Q: What does RPBE give for PbGeCl4 in Pmn21?
A: The conduction-band effective mass is 0.74 m_e.

Q: What does GLLB-SC give for an isolated sheet of W₂MoS₅Se in Cm (1 ML)?
A: The conduction-band effective mass is 0.37 m_e.

Task: estimate the DFT (PBE) result for InAlCTe in R3m.
Answer: conduction-band effective mass 0.09 m_e

Task: estimate the DFT (LDA) result for HfTiAs2Br2 in Pm.
Answer: conduction-band effective mass 0.92 m_e

Q: What does DFT (PBE) give for an isolated sheet of WMoS₄ in Pmmn (1 ML)?
A: The conduction-band effective mass is 0.43 m_e.

Task: estimate the DFT (r2SCAN) result for SnGeSi₂O₈ in Pm.
Answer: conduction-band effective mass 0.36 m_e

Task: estimate the DFT (PBE) result for Cd₈SeSTe₆ in Cm.
Answer: conduction-band effective mass 0.07 m_e

Task: estimate the r2SCAN+D3(BJ) result for Al₈Te₃Se₃S₂ in Pm.
Answer: conduction-band effective mass 0.57 m_e

Q: What does DFT (PBE) give for Be2Zn3S2Te3 in Cm?
A: The conduction-band effective mass is 0.17 m_e.

Task: estimate the PBE+D3(BJ) result for an isolated sheet of HfSSe in C2/m (2L).
Answer: conduction-band effective mass 0.32 m_e

Q: What does WC give for ScIn₂GaO₆ in R3?
A: The conduction-band effective mass is 0.26 m_e.

Task: estimate the DFT (r2SCAN) result for a sheet of orthorhombic GeS in Pnma (4 layers).
Answer: conduction-band effective mass 1.61 m_e

Q: What does r2SCAN+D3(BJ) give for W₂MoS₄Se₂ in Cm (remark: doubtful)?
A: The conduction-band effective mass is 0.62 m_e.

Task: estimate the DFT (LDA) result for BN in Fmm2.
Answer: conduction-band effective mass 0.47 m_e

Task: estimate the r2SCAN+D4 result for In₃Al₂P₃As₂ in R3m.
Answer: conduction-band effective mass 0.11 m_e

Task: estimate the DFT (PBE) result for Hf₄Ti₂SiGeO₁₆ in Pmmm.
Answer: conduction-band effective mass 1.13 m_e